DFT results

1. bixbyite In$_2$O$_3$ [#206], complex formed by indium-site zirconium and fluorine in an interstitial position, net charge 0, at the In lattice position having 6 O atoms 2.13 to 2.23 Å away: r2SCAN (remark: such values missed their lab check) O 1s BE shift vs. defect-free bulk in the initial-state approximation (single atom 3.2 Å from the defect centre, higher-valued of 2 environments at this distance) 0.02 eV, initial-state ΔE$_B$(O 1s), defective minus perfect crystal, for a single atom 3.4 Å from the defect centre (lower signed value of 2 site types there) -0.45 eV, O 1s BE shift vs. defect-free bulk in the initial-state approximation (single atom 3.4 Å from the defect centre, higher-valued of 2 environments at this distance) -0.08 eV, initial-state O 1s core-level binding-energy shift relative to the perfect crystal, averaged over 2 atoms 3.6 Å from the defect center 0.10 eV, initial-state O 1s BE shift vs. pristine bulk (one atom, 5.8 Å from defect center) -0.15 eV
2. a-SiO$_2$ slab carrying 1.4 free OH per nm² of surface, etch step (*O)SiF3 + H2O(g) → *OH + SiF3(OH)(g) (H2O breaking the last Si-O back bond; once the site has reacted with 2 HF), Si center with bond distances of 1.56, 1.57 and 1.58 Å to F and 1.59 Å to O before reaction, 1.59 Å bond cleaved, 1.45 nm² simulation cell: r²SCAN+rVV10 (remark: not checked against measurements; one patch of a glass that a learned potential made; one site of one small amorphous model; the surface is metastable, as it has a lower form) energy change on adsorption of the intact reactant (negative if bound) -0.63 eV, E(separated products) − E(separated reactants) 0.30 eV, rxn energy (sep. reactants → sep. products, best site found) 0.24 eV, reaction energy from separated reactants to adsorbed products -0.55 eV, desorption energy of the gas-phase product 0.85 eV
3. o-HfO$_2$ [#29], complex formed by hafnium-site aluminum and hafnium-site titanium, charge 0, spin 1/2, about C1 symmetry, nucleus: Hf with 7 O at 2.02 to 2.26 Å, 2.23 Å from the atom with the most spin: r²SCAN on HSE06 geometries (remark: a lower, rearranged state exists; the electron may be partly the host's own) site spin magnetisation (Voronoi-cell integration) -0.007 electrons
4. monoclinic O$_2$Zr, complex formed by zirconium-site calcium and zirconium-site silicon, ground-state structure at each charge state q: HSE06 (remark: not checked against measurements) trace of the relaxation volume tensor for q = -2, E$_F$ at the VBM 7.6 Å3, relaxation volume for q = -2, E$_F$ at the CBM 8.7 Å3, linear strain dependence of the formation energy under in-plane biaxial tension on (001), defect charge -2, Fermi level pinned at the valence band edge -143 meV/%, strain derivative of the defect formation energy under uniaxial tension along [100], charge state -2, Fermi level at the VBM -174 meV/%
5. adsorbate-free rutile-type TiO$_2$(110), ordered monolayer of the alcohol C10H5F17O (R-OH → RO* + H*, R = 1H,1H,2H,2H-perfluorodecyl, H* on a surface anion), grafting density 2.09 molecules/nm², 2 per simulation cell: BEEF-vdW on rev-vdW-DF2 geometries (remark: this kind of calculation missed its lab check; sensitive to the slab's thickness; such changes were mostly too negative) ΔΦ (vacuum level shift, no band bending) -0.67 eV
6. a Ga dangling bond (backed by three N) with Ge in place of the Ga near the interface of SiO2 on the polar faces of Al0.25Ga0.75N, 0.6 Å into the Al0.25Ga0.75N from interface 1, the metal face, (0001), of Al0.25Ga0.75N against SiO2: r2SCAN (remark: one site in one model; includes a wider rearrangement of the stack; the same calculation in HSE06 missed its lab check) thermodynamic charge-state transition energy (+2/+1) from the valence band top of Al$_{0.25}$Ga$_{0.75}$N 0.68 eV, thermodynamic charge-state transition energy (+1/0) from the valence band top of Al$_{0.25}$Ga$_{0.75}$N 1.22 eV
7. non-crystalline In-Ga oxide of metal composition In:Ga = 1:1, Ga atom (bonded to 6 O; 3.34 Å from the defect) at interstitial H (charge +1; as a hydroxyl; nearest metals Ga at 2.5 Å, In at 2.6 Å, In at 2.9 Å, Ga at 3.1 Å and Ga at 3.2 Å): r2SCAN (remark: not checked against measurements; a learned potential made the glass; without the cell's charged background, about 0.2 eV higher per unit of positive charge; with the core hole its sign may differ) initial-state Ga 1s core-level shift (CLS) from the mean Ga binding energy in the defect-free film -0.12 eV, Ga 1s BE shift (initial state only, same atom, defective minus pristine) 0.15 eV
8. SiH$_3$ on Si-terminated tetragonal WSi$_2$(112) with 16.9 preadsorbed F atoms per nm², cell cross-section 1.24 nm^2: r²SCAN+rVV10//rev-vdW-DF2 (remark: the same calculation in rev-vdW-DF2 missed its lab check on clean surfaces; the surface itself rearranges; the layer rearranges into a higher form than its reference, and a lower one may exist; the layer has a lower arrangement that the search missed; may include a further rebuilding of the surface) formation energy w.r.t. SiH$_4$(g) + H$_2$(g) 0.26 eV
9. the gas-phase dissociation MgCl(SMe)⁺ → MgCl + SMe⁺ (rearranged): ωB97M-V//ωB97X-D3(BJ) (remark: not checked against measurements) dissociation energy D_0 2.28 eV
10. amorphous In-Ga-Zn oxide (In:Ga:Zn = 3:2:1), Ga atom (with a share of the trapped electrons; neighbours O at 1.86, 1.88 and 1.95 Å; nearest metal Ga at 2.60 Å; 1.54 Å from the defect) at an O vacancy (charge 0; the missing O was bonded to 1 In and 2 Ga; nearest metals Ga at 1.5 Å, Ga at 1.7 Å, In at 2.7 Å, Ga at 3.3 Å and Zn at 3.6 Å): LAK ΔSCF on r²SCAN geometries (remark: not checked against measurements; a learned potential made the glass) E$_B$(Ga 2p) − ⟨E$_B$(Ga 2p, defect-free film)⟩ -0.70 eV
11. amorphous phase of In-Ga-Zn-O with 1:1:2 cation stoichiometry, O atom (neighbours Ga at 1.79 Å (which has 4 O), Zn at 1.97 Å (4 O), In at 2.06 Å (5 O); 2.7 Å from the defect) at an O vacancy (charge +2; the missing O was bonded to 2 Ga and 1 Zn; nearest metals Zn at 2.6 Å, Ga at 2.9 Å, Ga at 3.0 Å, Zn at 3.1 Å and Zn at 3.2 Å): r2SCAN (remark: not checked against measurements; a learned potential made the glass; includes a lasting rearrangement of the glass; without the cell's charged background, about 0.2 eV higher per unit of positive charge; with the core hole its sign may differ) initial-state O 1s core-level shift (CLS) from the mean O binding energy in the defect-free film 0.66 eV, O 1s BE shift (initial state only, same atom, defective minus pristine) 0.75 eV
12. substitutional Al on Si sites at the WSi$_2$(110)/TaN(0001) interface (tetragonal WSi$_2$, Ta-terminated WC-type TaN), substituting at the most open Si lattice site, areal density one solute per 0.71 nm², 4:9 cell matching, rotation angle 0.2°, TaN in-plane strains of 3.1% and 2.3%: r2SCAN (remark: not checked against measurements; an idealized interface, with no sites tried inside the TaN) energy change on moving the solute from a substitutional site in bulk WSi$_2$ to the segregation site -0.19 eV
13. GaN (gallium nitride), complex formed by gallium-site manganese and gallium-site silicon, ground-state structure at each charge state q: HSE06 (remark: not checked against measurements) lowest eigenvalue of the elastic dipole tensor in charge state 0 (positive for lattice expansion) -2.5 eV, second-largest principal component of the elastic dipole tensor for charge state 0 (positive if the defect expands the lattice) -2.0 eV, largest principal value of the elastic dipole tensor in charge state 0 (positive for lattice expansion) -0.7 eV
14. HF$_2$⁻-induced rupture of the Ge–F bond of Ge(OH)$_3$-F in aqueous media, 1 M etchant, 3 more waters treated explicitly, associative channel: ωB97M-V/SMD//B3LYP-D4 (remark: this method missed its lab check) ΔG of the reactant complex vs. separated reactants (25 °C) 4.4 kJ/mol, G$_{rel}$ of the Ge–F bond-forming, H-transfer transition state TS1 (25 °C, zero at separated reactants) 15.1 kJ/mol, Gibbs energy of the addition intermediate at 25 °C measured from the isolated reactants -14.4 kJ/mol, Gibbs free energy of TS2 (Ge–F bond cleavage with H transfer) relative to the separated reactants at 25 °C 10.4 kJ/mol, ΔG$_{PC}$ relative to isolated reactants (T = 25 °C) -15.3 kJ/mol
15. amorphous In-Ga-Zn oxide (In:Ga:Zn = 3:1:1), O atom (bonded to 3 In and 1 Zn; 2.59 Å from the defect) at an O vacancy holding one H (charge -1; as H on metal; the missing O was bonded to 2 In, 1 Ga and 1 Zn; nearest metals Zn at 2.0 Å, Ga at 2.1 Å, In at 2.3 Å, In at 2.5 Å and In at 3.2 Å): LAK on r²SCAN geometries (remark: such values missed their lab check; a learned potential made the glass; it may ionize in a larger cell; metals trap two of the electrons, and in HSE06 such forms are almost never as stable as charge +1) ¹⁷O NMR quadrupolar coupling parameter C_Q 2.01 MHz
16. a single Mg adatom on θ-TaN(0001), with a full layer of NH in the places of the next N: transition-state theory on RPBE with rev-vdW-DF2's prefactor (remark: the same calculation in r2SCAN+rVV10 missed its lab check on barriers; an idealized termination) jump rate per path along the easiest diffusion direction at 25 °C 2100 s⁻¹, jump rate per path along the easiest diffusion direction at 100 °C 180000 s⁻¹, jump rate per path along the easiest diffusion direction at 250 °C 3e+07 s⁻¹, jump rate per path along the easiest diffusion direction at 400 °C 5e+08 s⁻¹
17. reaction Ti(CH3)2Cp2* → Ti(CH3)2(Cp)* + (Cp)* on Si/Ti-terminated C54-TiSi2(131) (axes a < b < c): RPBE//rev-vdW-DF2 (remark: only an estimate, as no saddle converged) activation energy from the adsorbed reactant 1.20 eV, TS energy vs. gas-phase reactant 0.75 eV
18. a bilayer of PtSSe (S-Pt-Se from the bottom) on ZrS2 in AbC AcB stacking, sites lettered from the bottom, anions in capitals, strained to a common lattice: LDA (remark: not checked against measurements) vdW gap d$_{vdW}$ (atomic plane to atomic plane) 2.776 Å, potential step ΔV (upper minus lower vacuum) 631.7 mV, in-plane rigid-layer mode frequency 18.2 cm-1, rigid-layer breathing mode frequency 38.7 cm-1
19. wurtzite BeO, oxygen-site fluorine, M$_{tot}$ = 1 μ_B at q = 0, M$_{tot}$ = 0 μ_B at q = -1: HSE06 (remark: one charge is never the lowest (negative U)) configuration-coordinate difference ΔQ between the q = 0 and q = -1 equilibrium geometries 2.54 amu^½ Å, maximum displacement of any atom between the q = 0 and q = -1 geometries 0.50 Å
20. non-crystalline In-Zn oxide of metal composition In:Zn = 2:1, In atom (bonded to 6 O; 2.75 Å from the defect) (the lower in coupling of 2 such) at interstitial H (charge -1; as a hydroxyl; nearest metals In at 2.4 Å, In at 2.7 Å, In at 2.7 Å, In at 2.8 Å and Zn at 2.8 Å): HSE06 on r²SCAN geometries (remark: such values missed their lab check, which had only other elements; a learned potential made the glass; the structure isn't a minimum in HSE06; it may ionize in a larger cell; metals trap two of the electrons, and in HSE06 such forms are almost never as stable as charge +1) ¹¹⁵In NMR quadrupolar coupling parameter C_Q -182 MHz
21. non-crystalline In-Ga oxide of metal composition In:Ga = 1:2, Ga atom (bonded to 4 O; 3.51 Å from the defect) at an O vacancy with one H 3.4 Å away (charge +1; as H on metal; the missing O was bonded to 1 In and 3 Ga; the metals nearest to the vacant site are Ga at 1.8 Å, Ga at 2.0 Å, Ga at 2.2 Å, In at 2.7 Å and Ga at 3.3 Å): r2SCAN (remark: not checked against measurements; a learned potential made the glass; without the cell's charged background, about 0.2 eV higher per unit of positive charge; with the core hole its sign may differ) initial-state Ga 1s core-level shift (CLS) from the mean Ga binding energy in the defect-free film -0.28 eV, Ga 1s BE shift (initial state only, same atom, defective minus pristine) -0.03 eV
22. lutetium-doped β-Ga$_2$O$_3$ (C2/m) at a doping level of 6.3×10²⁰ cm⁻³ (1.67% of the gallium sites), dopants: neutral and periodic, site neighbors: 6 O, lattice: undoped r2SCAN, SOC: off: TASK on r²SCAN geometries (remark: not checked against measurements) impurity scattering potential for electrons (rms matrix element times cell volume) at q = 0.56 Å⁻¹ and 0.92 eV from the conduction band edge 30 eV Å³
23. theta-Al$_2$O$_3$, complex formed by oxygen-site nitrogen and an aluminum vacancy, charge -3, spin 1/2, on the Al site with 4 O at a mean 1.77 Å and the O site with 3 Al at a mean 1.83 Å, about Cs symmetry, nucleus: Al with 4 O at 1.76 to 1.83 Å, 2.47 Å from the atom with the most spin, mean of 2 alike: HSE06 (remark: the isotropic part lacks core polarization) principal ²⁷Al hyperfine coupling of smallest magnitude -4.03 MHz, intermediate-magnitude principal component of A(²⁷Al) -5.89 MHz, largest-magnitude principal value of the ²⁷Al hyperfine tensor -6.14 MHz
24. low-density amorphous InGaZnO$_4$ (5.24 g/cm³), In atom (bonded to 4 O; 3.96 Å from the defect) at an O vacancy (charge +2; the missing O was bonded to 1 In, 1 Ga and 1 Zn; nearest metals Zn at 1.8 Å, In at 2.3 Å, Ga at 2.5 Å, Ga at 3.5 Å and In at 4.0 Å): LAK on r²SCAN geometries (remark: such values missed their lab check, which had only other elements; a learned potential made the glass; includes a lasting rearrangement of the glass) ¹¹⁵In NMR quadrupolar coupling parameter C_Q -145 MHz
25. entrance-channel complex of the gas-phase Ti(NH$_2$)$_3$I + NH$_3$ → Ti(NH$_2$)$_4$ + HI protolysis, singlet state: ωB97X-D3(BJ) H-I bond distance (bond that forms during the reaction) 3.11 Å, Mayer bond order for the hydrogen–iodine bond established in the course of the reaction 0.00
26. gas-phase dissociation SbCl3(SMe2) → SbCl3 + Me2S: r²SCAN-D4//ωB97X-D3(BJ) (remark: not checked against measurements) bond dissociation energy at 0 K 0.44 eV
27. gas-phase reaction In(CH$_3$O)Cl$_2$ + CH$_3$OH → In(CH$_3$O)$_2$Cl + HCl: collision-limit rate theory on ωB97M-V//ωB97X-D3(BJ) (remark: this method missed its lab check on rates; no saddle was found, and the real rate may be far lower) log10 of an upper limit on the reaction probability per collision at 100 °C in the high-pressure limit -12.8, log10 of an upper limit on the reaction probability per collision at 200 °C in the high-pressure limit -10.3, log10 of an upper limit on the reaction probability per collision at 300 °C in the high-pressure limit -8.7, log10 of an upper limit on the reaction probability per collision at 400 °C in the high-pressure limit -7.6
28. (001)-oriented BaTiO$_3$/BaSnO$_3$ perovskite superlattice, 2 and 2 cation planes in turn, stress-free, space group Amm2, pseudocubic axes a ≤ b: LDA (remark: not checked against measurements; its symmetry isn't settled) a 4.043 Å, unit cell parameter b 4.043 Å, lattice constant c 3.990 Å, formula-unit volume 65.22 Å3, average inter-octahedral bond angle at the shared anions 175.7 deg, largest deviation of α, β or γ from 90° 0.2 deg
29. β-Si3N4(0001) with 6.0 NH2 and 6.0 NH per nm², etch step (*N)2(*NH)SiF + HF(g) + H2O(g) → (*N)2SiF2···*NH2 + H2O(g) (HF adding across the Si-N back bond (to *NH), with H2O as the proton's relay; biaxially strained by +4%), 1.62 nm² cell: rev-vdW-DF2//r²SCAN+rVV10 (remark: not checked against measurements) combined adsorption energy E$_{ads}$ of both molecules in the pre-reaction complex (negative if favourable) -1.30 eV
30. non-crystalline Ga-Zn oxide of metal composition Ga:Zn = 1:1, O atom (bonded to 1 Ga and 3 Zn; 2.82 Å from the defect) at interstitial H (charge -1; as H on metal; nearest metals Zn at 1.6 Å, Zn at 2.0 Å, Zn at 3.2 Å, Ga at 3.2 Å and Zn at 3.5 Å): LAK on r²SCAN geometries (remark: such values missed their lab check; a learned potential made the glass; usually not the lowest form at this charge) ¹⁷O NMR quadrupolar coupling parameter C_Q -3.74 MHz
31. single In vacancy near where Al$_2$O$_3$ meets the As-terminated (001) face of In$_{0.5}$Ga$_{0.5}$As, d = 2.3 Å from interface 2 into In$_{0.5}$Ga$_{0.5}$As, bottom As-terminated (001) face of In$_{0.5}$Ga$_{0.5}$As facing Al$_2$O$_3$, 4-fold As coordination: TASK (remark: one site in one model; one charge is only metastable; includes a wider rearrangement of the stack; the same calculation in HSE06 missed its lab check) thermodynamic charge-state transition energy (-2/-3) from the valence band top of In$_{0.5}$Ga$_{0.5}$As 1.23 eV
32. antiparallel bilayer of CdI2-type ZnBr2 on GaSe sliding from AbbA BaC to AbbA CbA stacking, stacking written from the bottom layer up, anion sites capitalized, lattice mismatch fully accommodated by strain: LDA (remark: not checked against measurements; the LDA lacks long-range dispersion) interlayer binding energy (in AbbA BaC stacking) 8.07 meV/Å²